DFT results

low-density amorphous InGaZnO4 (5.24 g/cm³), O atom (neighbours Ga at 1.80 Å (which has 4 O), Zn at 1.91 Å (2 O), In at 2.12 Å (5 O); 3.22 Å from the defect) at an O vacancy (charge 0; the missing O was bonded to 2 In, 1 Ga and 1 Zn; nearest metals Ga at 1.6 Å, Zn at 1.7 Å, In at 2.5 Å, In at 3.2 Å and Ga at 3.8 Å) by LAK ΔSCF on r2SCAN geometries (remark: not checked against measurements; a learned potential made the glass) => O 1s binding energy relative to the average for oxygen in the defect-free film -0.81 eV
alpha-quartz O2Si (P3221), C–Ga complex (C_Si–Ga_Si), charge -1, atom: O with 1 C at 1.33 Å and 1 Ga at 1.85 Å, 1.3 Å from the defect by r2SCAN ΔSCF (remark: such values missed their lab check) => O 1s core-level shift relative to the perfect crystal -1.53 eV, initial-state component of the oxygen 1s XPS chemical shift, referenced to the defect-free host -1.19 eV, final-state contribution to the O 1s core-level shift relative to the perfect crystal -0.34 eV
o-phase Hf0.5Zr0.5O2 MIM stack (TiN(111) electrodes, O excess of 5.6 atoms nm⁻²), O atom (bonded to 3 Ti at 2.21 to 2.28 Å and 2 Zr at 2.23 to 2.24 Å; 2.5 Å from the defect's centre; 1.4 Å outside the electrode's outer plane that the polarization points away from) at an O vacancy (3.8 Å into the orthorhombic Hf0.5Zr0.5O2 from the electrode's outer plane that the polarization points away from) in a stack by LAK ΔSCF on r2SCAN geometries (remark: atoms' shifts narrowly missed their lab check; one small model of the interface; the oxide has a head-to-head domain wall) => O 1s binding energy shift with respect to the same atom without the defect 0.28 eV
a-InGaZnO (In:Ga:Zn = 3:1:1), O atom (neighbours Ga at 1.88 Å (which has 4 O), In at 2.10 Å (4 O), In at 2.12 Å (5 O); 2.56 Å from the defect) at an O vacancy (charge +2; the missing O was bonded to 3 In; nearest metals In at 2.6 Å, In at 2.6 Å, In at 2.7 Å, In at 3.1 Å and In at 3.5 Å) by HSE06 ΔSCF on r2SCAN geometries (remark: not checked against measurements; a learned potential made the glass; without the cell's charged background, about 0.2 eV higher per unit of positive charge) => O 1s binding energy relative to the average for oxygen in the defect-free film 0.83 eV
rhombohedral perovskite AlLaO3, H interstitial, charge -1, atom: O with 2 Al at 1.92 Å and 4 La at 2.45 to 2.95 Å, 2.1 Å from the defect by HSE06 ΔSCF on r2SCAN geometries (remark: such values missed their lab check) => O 1s core-level shift relative to the perfect crystal -0.39 eV
TaC–monoclinic HfO2–TaC junction with all three layers (001)-oriented, O atom (bonded to 4 Hf at 2.07 to 2.36 Å; 5.0 Å into the monoclinic HfO2(001) from the electrode's outer plane) in a stack by LAK ΔSCF on r2SCAN geometries (remark: atoms' shifts narrowly missed their lab check; one small model of the interface; the shift's zero is unsure by a few tenths of an eV) => O 1s binding energy shift relative to the average in monoclinic HfO2(001) at 3 to 5.5 Å from the metal 0.38 eV
amorphous InGaZnO4 with an amorphous SiO2 overlayer (model #2), O atom (bonded to 1 Si at 1.59 Å and 1 In at 2.05 Å with an angle of 128°; 1.8 Å into the amorphous SiO2 from the interface) in a stack by PBEsol ΔSCF on HSE06 geometries (remark: atoms' shifts narrowly missed their lab check; one small model of the interface; includes this model's interface dipole) => oxygen 1s binding energy minus its average over the interior of the amorphous InGaZnO4 layer -0.37 eV, ΔEB(O 1s, initial state) relative to the amorphous InGaZnO4 interior mean -1.37 eV, final-state (relaxation) component of the O 1s chemical shift referenced to the mean peak position inside the amorphous InGaZnO4 1.00 eV
a-InGaZnO (In:Ga:Zn = 5:1:6), O atom (neighbours Ga at 1.92 Å (which has 5 O), In at 2.25 Å (5 O), In at 2.27 Å (5 O), In at 2.43 Å (6 O), In at 2.51 Å (6 O); 2.55 Å from the defect) at interstitial H (charge -1; as H on metal; nearest metals In at 2.1 Å, In at 2.2 Å, In at 2.2 Å, In at 2.9 Å and Zn at 2.9 Å) by r2SCAN ΔSCF (remark: not checked against measurements; a learned potential made the glass; usually not the lowest form at this charge; without the cell's charged background, about 0.2 eV higher per unit of positive charge) => O 1s binding energy relative to the average for oxygen in the defect-free film -0.25 eV
monoclinic O2Zr (P21/c), S atom occupying an O lattice site, charge +2, on the O site with 3 Zr at 2.05 to 2.16 Å, atom: O with 1 S at 1.70 Å and 3 Zr at 2.18 to 2.28 Å, 1.7 Å from the defect by r2SCAN ΔSCF (remark: such values missed their lab check) => O 1s BE shift referenced to the same crystallographic site in the pristine host 2.52 eV, ΔEB(O 1s) relative to the perfect-crystal O site average 2.29 eV, initial-state contribution to the O 1s core-level shift relative to the same site in the perfect crystal 2.58 eV, final-state term of the O 1s CLS (referenced to the equivalent site in the defect-free bulk) -0.06 eV
amorphous In-Ga-Zn oxide (In:Ga:Zn = 1:1:4), O atom (neighbours Ga at 1.82 Å (which has 4 O), Zn at 1.92 Å (4 O), In at 2.15 Å (4 O); 2.68 Å from the defect) at an O vacancy (charge +2; the missing O was bonded to 2 Ga and 1 Zn; nearest metals Zn at 2.6 Å, Ga at 3.0 Å, Zn at 3.1 Å, Ga at 3.1 Å and In at 3.1 Å) by HSE06 ΔSCF on r2SCAN geometries (remark: not checked against measurements; a learned potential made the glass; includes a lasting rearrangement of the glass; without the cell's charged background, about 0.2 eV higher per unit of positive charge) => O 1s binding energy relative to the average for oxygen in the defect-free film 0.24 eV
monoclinic HfO2(010) between Mo(110) electrodes, O atom (bonded to 2 Hf at 2.02 to 2.07 Å and 1 Mo at 2.02 Å; 2.1 Å into the monoclinic HfO2(010) from the electrode's outer plane) in a stack by r2SCAN ΔSCF (remark: atoms' shifts narrowly missed their lab check; one small model of the interface; the shift's zero is unsure by a few tenths of an eV) => O 1s binding energy shift relative to the average in monoclinic HfO2(010) at 3 to 5.5 Å from the metal -0.91 eV
monoclinic HfO2, P atom occupying an O lattice site, charge +1, on the O site with 3 Hf at 2.04 to 2.14 Å, atom: O with 1 P at 1.78 Å and 3 Hf at 2.11 to 2.23 Å, 1.8 Å from the defect by HSE06 ΔSCF on r2SCAN geometries (remark: such values missed their lab check) => O 1s BE shift referenced to the same crystallographic site in the pristine host 1.59 eV, ΔEB(O 1s) relative to the perfect-crystal O site average 1.33 eV
W(001)/Hf0.5Zr0.5O2 (orthorhombic)/W(001) + 6.0 O/nm², O atom (bonded to 1 W at 2.05 Å and 2 Zr at 2.14 to 2.19 Å; 2.6 Å from the defect's centre; 2.0 Å into the orthorhombic Hf0.5Zr0.5O2 from the electrode's outer plane that the polarization points towards) at H on O's site (1.1 Å outside the electrode's outer plane that the polarization points towards) in a stack by PBEsol ΔSCF on r2SCAN geometries (remark: atoms' shifts narrowly missed their lab check; one small model of the interface; the stack has a lower, rebuilt form; includes a wider rearrangement of the stack) => O 1s binding energy shift with respect to the same atom without the defect 0.35 eV, O 1s core-level shift in the initial-state approximation, with respect to the same atom in the absence of the defect 0.49 eV, O 1s chemical shift due to final-state effects, relative to the same atom in the defect-free system -0.14 eV
bare TiN (100) substrate, O atom (bonded to 2 H, and to Ti of the surface) of intact adsorbed H2O, θ = 0.86 nm⁻² by r2SCAN ΔSCF on r2SCAN+rVV10 geometries (remark: not checked against measurements) => O 1s binding energy shift relative to O bonded to 2 H in gas-phase H2O, with the work function of the adsorbate-free surface added -2.93 eV, initial-state contribution to ΔCEBE(O 1s) w.r.t. O bonded to 2 H in an isolated H2O molecule, with the work function φ of the adsorbate-free slab added 1.08 eV, final-state (FS) term of the O 1s CLS (ref. O bound to 2 H in H2O gas, adsorbate-free surface WF added) -4.01 eV
corundum (Al2O3), C–F complex (C_Al–F_O), charge 0, atom: O with 1 C at 1.52 Å and 3 Al at 1.95 to 2.10 Å, 1.5 Å from the defect by HSE06 ΔSCF on r2SCAN geometries (remark: such values missed their lab check) => O 1s core-level shift relative to the perfect crystal 0.84 eV
Al2O3/As-terminated GaAs(001), O atom (bonded to 3 Al at 1.79 to 1.92 Å; 3.9 Å into the amorphous Al2O3 from the interface) in a stack by HSE06 ΔSCF (remark: atoms' shifts narrowly missed their lab check; one small model of the interface) => oxygen 1s binding energy minus its average over the interior of the amorphous Al2O3 layer -0.58 eV
anatase TiO2 (I41/amd), F on O's site next to Y on Ti's site, charge 0, atom: O with 2 Ti at 1.91 to 1.92 Å and 1 Y at 2.23 Å, 2.2 Å from the defect by r2SCAN ΔSCF (remark: such values missed their lab check) => O 1s core-level shift relative to the perfect crystal -0.26 eV, initial-state component of the oxygen 1s XPS chemical shift, referenced to the defect-free host -0.31 eV, final-state contribution to the O 1s core-level shift relative to the perfect crystal 0.05 eV
bare Si0.5Ge0.5(100), with buckled dimers (p(2×2)), O atom (bonded to C, and to Si of the surface) of intact adsorbed acetic acid, coverage 0.82 per nm² by r2SCAN ΔSCF on r2SCAN+rVV10 geometries (remark: not checked against measurements; one random arrangement of the alloy; less sure, as electrons probably drifted into a level that the hole pulls down) => O 1s XPS chemical shift referenced to the O atom bonded to C in the free AcOH molecule 0.53 eV, final-state relaxation contribution to the O 1s chemical shift from oxygen bonded to carbon in the free AcOH molecule -2.64 eV
a-InGaO (In:Ga = 1:2), O atom (neighbours Ga at 1.89 Å (which has 5 O), Ga at 1.93 Å (5 O), In at 2.05 Å (4 O); 3.0 Å from the defect) at an O vacancy holding two H (charge 0; as two H on metals; the missing O was bonded to 1 In and 2 Ga; nearest metals Ga at 1.9 Å, In at 2.4 Å, In at 3.1 Å, Ga at 3.3 Å and Ga at 3.4 Å) by LAK ΔSCF on r2SCAN geometries (remark: not checked against measurements; a learned potential made the glass; includes a lasting rearrangement of the glass) => O 1s binding energy relative to the average for oxygen in the defect-free film -0.73 eV
a-InGaZnO (In:Ga:Zn = 2:2:1), O atom (neighbours Ga at 1.78 Å (which has 4 O), In at 2.06 Å (5 O); 2.62 Å from the defect) at interstitial H (charge -1; as H on metal; nearest metals In at 1.8 Å, In at 1.9 Å, Ga at 2.7 Å, Ga at 3.2 Å and In at 3.4 Å) by HSE06 ΔSCF on r2SCAN geometries (remark: not checked against measurements; a learned potential made the glass; usually not the lowest form at this charge; without the cell's charged background, about 0.2 eV higher per unit of positive charge) => O 1s binding energy relative to the average for oxygen in the defect-free film -0.84 eV
Al2O3/Al0.25Ga0.75N(0001), O atom (bonded to 3 Al at 1.79 to 2.02 Å; 2.0 Å from the defect's centre; 4.1 Å into the amorphous Al2O3 from the interface at the Ga face (0001) of Al0.25Ga0.75N) at an O vacancy (charge 0; 4.8 Å into the amorphous Al2O3 from the interface at the Ga face (0001) of Al0.25Ga0.75N) in a stack by PBEsol ΔSCF on HSE06 geometries (remark: atoms' shifts narrowly missed their lab check; one small model of the interface; the glass has partly ordered; atoms move off their sites) => O 1s binding energy shift with respect to the same atom without the defect 0.65 eV, O 1s core-level shift in the initial-state approximation, with respect to the same atom in the absence of the defect 0.89 eV, O 1s chemical shift due to final-state effects, relative to the same atom in the defect-free system -0.24 eV
bare MgO (100) substrate, O atom (bonded to C, and to Mg of the surface; accepting an H bond from O) of intact adsorbed acetylacetone (enol), θ = 0.71 nm⁻² by r2SCAN ΔSCF on r2SCAN+rVV10 geometries (remark: not checked against measurements; at best metastable, as a reacted form is lower; less sure, as electrons probably drifted into a level that the hole pulls down) => core-level shift (CLS) of O 1s with respect to O bound to C in the free acetylacetone molecule -0.14 eV, final-state (screening) part of the O 1s shift (relative to O bonded to C in gaseous Hacac) -0.99 eV
a-InGaZnO (In:Ga:Zn = 2:1:2), O atom (of a hydroxyl; neighbours Zn at 1.93 Å (which has 4 O), Zn at 2.07 Å (4 O), In at 2.43 Å (5 O); H at 0.979 Å; 0.98 Å from the defect) at interstitial H (charge +1; as a hydroxyl; nearest metals Zn at 2.4 Å, Zn at 2.5 Å, In at 2.8 Å, Ga at 3.0 Å and In at 3.1 Å) by HSE06 ΔSCF on r2SCAN geometries (remark: a learned potential made the glass; without the cell's charged background, about 0.2 eV higher per unit of positive charge) => O 1s binding energy relative to the average for oxygen in the defect-free film 1.86 eV
a-InGaO (In:Ga = 3:1), O atom (of a hydroxyl; neighbours In at 2.15 Å (which has 6 O), In at 2.19 Å (5 O); H at 0.972 Å; 0.97 Å from the defect) at interstitial H (charge -1; as a hydroxyl; nearest metals In at 2.6 Å, In at 2.6 Å, In at 3.2 Å, Ga at 3.2 Å and In at 3.3 Å) by HSE06 ΔSCF on r2SCAN geometries (remark: a learned potential made the glass; it may ionize in a larger cell; metals trap two of the electrons, and in HSE06 such forms are almost never as stable as charge +1; without the cell's charged background, about 0.2 eV higher per unit of positive charge) => O 1s binding energy relative to the average for oxygen in the defect-free film 0.88 eV